Calculated properties

MgCdTe2 [Pm]; r2SCAN and r2SCAN+rVV10 (remark: signs depend on the cell's orientation); ions' part of the Pockels coefficient (r33): -0.75 pm/V; ions' part of the Pockels coefficient (r62): -0.32 pm/V; ions' part of the Pockels coefficient (r21): -0.34 pm/V; ions' part of the Pockels coefficient (r42): 0.23 pm/V; ions' part of the Pockels coefficient (r23): 0.20 pm/V; ions' part of the Pockels coefficient (r11): 0.07 pm/V
AgInGeS4 [I-4, No. 82]; r2SCAN and r2SCAN+rVV10 (remark: signs depend on the cell's orientation); ions' part of the Pockels coefficient (r41): 2.69 pm/V; ions' part of the Pockels coefficient (r63): 1.03 pm/V; ions' part of the Pockels coefficient (r51): 0.18 pm/V; ions' part of the Pockels coefficient (r13): 0.34 pm/V
orthorhombic Zn$_2$NCl [#33]; r2SCAN (remark: signs depend on the cell's orientation); ions' part of the Pockels coefficient (r13): -10.6 pm/V; ions' part of the Pockels coefficient (r23): -8.77 pm/V; ions' part of the Pockels coefficient (r33): 4.85 pm/V; ions' part of the Pockels coefficient (r51): -1.56 pm/V; ions' part of the Pockels coefficient (r42): -1.18 pm/V
rhombohedral AgBi$_2$SbS$_6$ [#146]; r2SCAN and r2SCAN+rVV10 (remark: signs depend on the cell's orientation); ions' part of the Pockels coefficient (r33): 3.85 pm/V; ions' part of the Pockels coefficient (r22): 4.31 pm/V; ions' part of the Pockels coefficient (r13): 5.33 pm/V; ions' part of the Pockels coefficient (r11): -2.11 pm/V; ions' part of the Pockels coefficient (r51): 3.83 pm/V; ions' part of the Pockels coefficient (r41): -1.37 pm/V
tetragonal PtGaTaO$_6$ [#102]; r2SCAN (remark: signs depend on the cell's orientation); ions' part of the Pockels coefficient (r33): 1.72 pm/V; ions' part of the Pockels coefficient (r13): 0.02 pm/V; ions' part of the Pockels coefficient (r51): -0.06 pm/V
trigonal PbBAsO$_5$ [#144]; r2SCAN (remark: signs depend on the cell's orientation); ions' part of the Pockels coefficient (r33): -1.20 pm/V; ions' part of the Pockels coefficient (r22): 0.53 pm/V; ions' part of the Pockels coefficient (r11): -0.63 pm/V; ions' part of the Pockels coefficient (r41): 0.30 pm/V; ions' part of the Pockels coefficient (r51): -0.04 pm/V; ions' part of the Pockels coefficient (r13): -0.32 pm/V
Cu2SiSe3 [Cmc21]; r2SCAN (remark: signs depend on the cell's orientation); ions' part of the Pockels coefficient (r33): -0.57 pm/V; ions' part of the Pockels coefficient (r51): 0.66 pm/V; ions' part of the Pockels coefficient (r13): 0.06 pm/V; ions' part of the Pockels coefficient (r42): 0.62 pm/V; ions' part of the Pockels coefficient (r23): -0.04 pm/V
orthorhombic BaAg$_2$GeS$_4$ [#23]; r2SCAN (remark: signs depend on the cell's orientation); ions' part of the Pockels coefficient (r52): 3.24 pm/V; ions' part of the Pockels coefficient (r41): 3.01 pm/V; ions' part of the Pockels coefficient (r63): 1.44 pm/V
cubic Zn$_8$Se$_7$S [#216]; r2SCAN (remark: signs depend on the cell's orientation); ions' part of the Pockels coefficient (r41): 0.26 pm/V
monoclinic InSnF$_3$ [#8]; r2SCAN and r2SCAN+rVV10 (remark: signs depend on the cell's orientation); ions' part of the Pockels coefficient (r42): 15.4 pm/V; ions' part of the Pockels coefficient (r62): -12.4 pm/V; ions' part of the Pockels coefficient (r11): -10.5 pm/V; ions' part of the Pockels coefficient (r23): 5.84 pm/V; ions' part of the Pockels coefficient (r13): 5.92 pm/V; ions' part of the Pockels coefficient (r31): -2.76 pm/V
tetragonal Hg$_2$GeSe$_4$ [#82]; r2SCAN and r2SCAN+rVV10 (remark: signs depend on the cell's orientation); ions' part of the Pockels coefficient (r63): -5.80 pm/V; ions' part of the Pockels coefficient (r41): -1.44 pm/V; ions' part of the Pockels coefficient (r51): 0.15 pm/V; ions' part of the Pockels coefficient (r13): -0.75 pm/V
Li2O2 [P-6m2]; r2SCAN (remark: signs depend on the cell's orientation); ions' part of the Pockels coefficient (r22): 0.89 pm/V